DFT results

rev-vdW-DF2 run on one Hf atom filling a single Mo vacancy 1.1 Å beneath the Si-terminated (112) facet of tetragonal-phase MoSi2 finished: height of Hf above the clean surface's top atoms = -0.86 Å, displacement of Hf from the lattice site = 0.29 Å, distance from Hf to the nearest Si = 2.64 Å, Bader charge of Hf = 1.20 e, largest displacement of a host atom = 0.26 Å
rev-vdW-DF2 run on substitutional Hf at a site 3.8 Å below the Ir(100) surface (remark: the real surface reconstructs, unlike this one) finished: height of Hf above the clean surface's top atoms = -3.76 Å, displacement of Hf from the lattice site = 0.01 Å, distance from Hf to the nearest Ir = 2.74 Å, Bader charge of Hf = 1.62 e, largest displacement of a host atom = 0.08 Å
rev-vdW-DF2 run on Hf in place of one Ru atom 4.3 Å below the Al-terminated RuAl(100) surface finished: height of Hf above the clean surface's top atoms = -4.25 Å, displacement of Hf from the lattice site = 0.05 Å, distance from Hf to the nearest Al = 2.78 Å, distance from Hf to the nearest Ru = 2.83 Å, Bader charge of Hf = 1.12 e, largest displacement of a host atom = 0.24 Å
rev-vdW-DF2 run on Hf in place of one Ru atom in the top plane of the Ru(10-10) surface finished: height of Hf above the clean surface's top atoms = 0.29 Å, displacement of Hf from the lattice site = 0.29 Å, distance from Hf to the nearest Ru = 2.72 Å, Bader charge of Hf = 1.29 e, largest displacement of a host atom = 0.09 Å
rev-vdW-DF2 run on Hf in place of one Rh atom 4.0 Å below the Rh(110) surface finished: height of Hf above the clean surface's top atoms = -3.86 Å, displacement of Hf from the lattice site = 0.09 Å, distance from Hf to the nearest Rh = 2.69 Å, Bader charge of Hf = 1.58 e, largest displacement of a host atom = 0.11 Å